Computed values

Q: What does LDA on r²SCAN+rVV10 geometries give for a freestanding rutile-type TiO2 (P42/mnm) nanosheet with (100) faces and a thickness of 6 cation layers (clean film held at -2% biaxial lattice strain) (remark: not checked against measurements; these methods wrongly put other TiO2 phases below rutile)?
A: The energy relative to the bulk rutile (P42/mnm) phase without strain is 301.0 meV per cation and the energy of the equally strained crystal that it was cut from relative to the bulk rutile (P42/mnm) phase without strain is 0.0 meV per cation.